Task: estimate the LAK on r²SCAN geometries result for a Zn atom (bonded to 4 O; 3.97 Å from the defect) at interstitial H (charge +1; as a hydroxyl; nearest metals Zn at 2.3 Å, In at 2.4 Å, Ga at 2.6 Å, In at 2.6 Å and Ga at 2.8 Å) in amorphous indium gallium zinc oxide with an atomic ratio of In:Ga:Zn = 1:2:1 (remark: such values missed their lab check; a learned potential made the glass).
Answer: ⁶⁷Zn quadrupolar coupling constant C_Q 25.2 MHz

Task: estimate the r²SCAN+rVV10 result for the reaction O-H* + O-SnMe3* → (O)2SnMe2* + CH4 (later ligand exchange; following O-H* + SnMe4 → O-SnMe3* + CH4; the grafted Sn is bonded to one O of the surface) on SiO2 (amorphous, OH coverage 4.1 nm⁻²) (in-plane supercell area of 1.45 nm²) (remark: may be largely strain; one patch of a glass that a learned potential made).
Answer: vacuum-referenced highest occupied level of the reacted slab once any volatile product has desorbed -7.37 eV, vacuum-referenced LUMO level of the slab after the step and desorption of any gaseous product -1.53 eV and outward dipole of the supercell after the reaction and removal of any gaseous by-product, minus that of the pre-reaction surface 0.11 e Å

Task: estimate the rev-vdW-DF2 result for the reaction Ru(cymene)(chd)* + O* → Ru(cyclo[CH2CHCHCHCHCH])(cymene)* + OH* on Ru(10-15) precovered with 5.9 O per nm² (1.69 nm² cell, chd: 1,3-cyclohexadiene, cymene: p-cymene) (remark: the barrier may be far too high, as the path may not begin at the reactant's lowest pose; the layer rearranges into a higher form than its reference, and a lower one may exist; the search may have missed a lower arrangement of the layer).
Answer: breaking C-H bond distance at the TS 1.36 Å, TS H···O distance (bond formation) 1.37 Å, magnitude of the TS imaginary frequency with the slab atoms held fixed 1358 1/cm, Bader charge on the adsorbate in the transition state (net) -0.95 e and change in forward activation energy on including zero-point energy -0.14 eV

Task: estimate the r²SCAN molecular dynamics result for the N PKA in disilicon dinitride oxide (Si2N2O) (sinoite structure, axes c < b < a, PKA bonded to 3 Si, 200-atom supercell, 0 K, recoil about 3° off the line of one of its bonds, towards that neighbour, 3° from the nearest bond direction, 167° from the c axis, impact parameter 0.1 Å to the Si atom 1.7 Å ahead).
Answer: highest kinetic energy reached by any atom except the primary knock-on atom after a recoil of 35.7 eV 22.8 eV, highest kinetic energy reached by any atom except the primary knock-on atom after a recoil of 42.8 eV 28.2 eV, highest kinetic energy reached by any atom except the primary knock-on atom after a recoil of 51.4 eV 34.9 eV, highest kinetic energy reached by any atom except the primary knock-on atom after a recoil of 61.6 eV 42.8 eV, highest kinetic energy reached by any atom except the primary knock-on atom after a recoil of 67.5 eV 47.5 eV and highest kinetic energy reached by any atom except the primary knock-on atom after a recoil of 74 eV 52.7 eV

Q: What does r²SCAN on r²SCAN+rVV10 geometries give for a surface O atom (bonded to 2 Hf, and to Si of the adsorbate; 0.1 Å below the adsorbate-free surface's top heavy atom) beside intact adsorbed SiCl4 on hydroxylated monoclinic HfO2(001), with 7.6 bridging OH per nm² (coverage 0.95 per nm²)?
A: The ground-state QTAIM charge of O is -1.49 e and the Bader charge on O in the core-hole state, including the charge of the hole is -0.89 e.

Q: What does harmonic transition-state theory on r²SCAN+rVV10//rev-vdW-DF2 give for the dissociation of BH2N(C(CH3)(NCH3))(CH3)* into Me-amd* and BH2* on Rh(111) (Me-amd: N,N'-dimethylacetamidinate) (remark: the same calculation in rev-vdW-DF2 missed its lab check on barriers; a lower, chelated state may have been missed; the slab's lower magnetic state isn't used)?
A: The base-10 logarithm of the forward reaction rate constant in s⁻¹ at 200 °C is 4.5, the base-10 logarithm of the forward reaction rate constant in s⁻¹ at 300 °C is 6.1 and the base-10 logarithm of the forward reaction rate constant in s⁻¹ at 400 °C is 7.2.

Task: estimate the r²SCAN result for an In atom (bonded to 5 O; 3.95 Å from the defect) at an O vacancy holding one H (charge +1; as H on metal; the missing O was bonded to 2 In and 1 Ga; nearest metals Ga at 1.9 Å, In at 1.9 Å, In at 2.5 Å, Ga at 2.9 Å and Zn at 3.0 Å) in amorphous indium gallium zinc oxide with an atomic ratio of In:Ga:Zn = 2:3:1 (remark: not checked against measurements; a learned potential made the glass; without the cell's charged background, about 0.2 eV higher per unit of positive charge; with the core hole its sign may differ).
Answer: In 1s binding energy shift in the initial-state approximation, relative to the In mean in the pristine film 0.21 eV and change in the atom's initial-state In 1s binding energy on introducing the defect 0.02 eV

Q: What does transition-state theory with Eckart tunneling on ωB97M-V//ωB97X-D3(BJ) give for the gas-phase conversion of TiBr4 to Ti(CH3S)Br3 via protonolysis by CH3SH with release of HBr (remark: this method missed its lab check on rates)?
A: The log10 k at 100 °C (high-pressure limit, k in cm³ molecule⁻¹ s⁻¹) is -25.3, the log10 k at 200 °C (high-pressure limit, k in cm³ molecule⁻¹ s⁻¹) is -22.8, the log10 k at 300 °C (high-pressure limit, k in cm³ molecule⁻¹ s⁻¹) is -21.2 and the log10 k at 400 °C (high-pressure limit, k in cm³ molecule⁻¹ s⁻¹) is -20.0.

Task: estimate the BEEF-vdW on rev-vdW-DF2 geometries result for an ordered monolayer of the thiol C4H10S (R-SH → RS* + H*, R = butyl, H* on a surface anion) on pristine GaN(10-10) (areal density 3.04 nm⁻², 1-molecule supercell) (remark: this kind of calculation missed its lab check; such changes were mostly too negative).
Answer: vacuum level shift ΔE_vac on coating, excluding band bending -0.17 eV

Q: What does harmonic transition-state theory on optB88-vdW//rev-vdW-DF2 give for the CHNH* → CNH* + H* step on a θ-CuAl2(101) slab with mixed Al/Cu termination (remark: the same calculation in rev-vdW-DF2 missed its lab check on barriers)?
A: The base-10 logarithm of the forward reaction rate constant in s⁻¹ at 200 °C is -3.5, the base-10 logarithm of the forward reaction rate constant in s⁻¹ at 300 °C is -0.6, the base-10 logarithm of the forward reaction rate constant in s⁻¹ at 400 °C is 1.5 and the log10 of the backward rate constant in site⁻¹ s⁻¹ at 300 °C and unit coverages is 2.7.

Q: What does harmonic transition-state theory on r²SCAN+rVV10//rev-vdW-DF2 give for the reaction Ru(acac)2(CO)2* → Ru(CH3C(O)CC(CH3)O)(acac)(CO)2* + H* on Al-terminated RuAl(100) precovered with 22.3 Ru per nm² (1.61 nm² cell, acac: acetylacetonate) (remark: the same calculation in rev-vdW-DF2 missed its lab check on clean surfaces' barriers; the program warned about an electronic state; the search may have missed a lower arrangement of the layer; may be too fast, as any rise to the separated fragments isn't counted)?
A: The log10 γ at 300 °C, γ = reaction probability per gas-surface collision is 0.0.

Q: What does LAK on r²SCAN geometries give for a Zn atom (bonded to 4 O; 3.39 Å from the defect) at an O vacancy (charge +2; the missing O was bonded to 4 In; nearest metals In at 2.6 Å, In at 2.7 Å, In at 2.7 Å, In at 2.8 Å and Zn at 3.4 Å) in amorphous indium-zinc oxide (1:1 In:Zn) (remark: such values missed their lab check; a learned potential made the glass; includes a lasting rearrangement of the glass)?
A: The ⁶⁷Zn quadrupolar coupling constant C_Q is 18.8 MHz.

Q: What does r²SCAN on r²SCAN+rVV10 geometries give for the reaction Ge-Se + H2O → Ge-OH + H-Se of one molecule with one Ge-Se bond in GeSe2 with an amorphous structure (one site chosen for a low-lying TS, d(Ge–Se) = 2.34 Å, ∠Ge–Se–Ge = 103°, 4 Se on the attacked Ge, 2 Ge on the leaving Se) (remark: not checked against measurements; a learned potential made the glass)?
A: The initial-state energy (molecule next to the bond) referenced to the free gas and the bare glass is 0.20 eV.

Q: What does r²SCAN with semicore states give for an O atom (bonded to 2 In and 1 Zn at 1.93 to 2.14 Å) in amorphous indium gallium zinc oxide with an atomic ratio of In:Ga:Zn = 3:2:1 (pristine, quenched model 8) (remark: such values missed their lab check; a learned potential made the glass)?
A: The ¹⁷O quadrupolar coupling constant C_Q is 3.91 MHz.

Task: estimate the r²SCAN+rVV10 result for RuCp2 adsorbed on hydroxylated monoclinic ZrO2(-111), with 2.3 terminal OH, 2.3 bridging OH and 2.3 H2O per nm² (0.75 intact molecules per nm²) (remark: not checked against measurements).
Answer: E_slab+ads − E_slab − E_ads,free -0.81 eV

Q: What does r²SCAN give for the complex formed by silicon at the yttrium position and germanium at the yttrium position in cubic yttrium(III) oxide (Ia-3, #206) (charge -2, C1 symmetry, atom: the defect's Si, with 3 O and 1 Ge as neighbours)?
A: The largest wavenumber from the one-atom partial Hessian (rest of the lattice frozen) is 605 1/cm, the single-atom vibrational frequency along the axis of intermediate stiffness with all other atoms frozen is 543 1/cm and the Einstein-oscillator wavenumber ν̃_E for one atom vibrating along its axis of smallest force constant in an otherwise rigid lattice is 442 1/cm.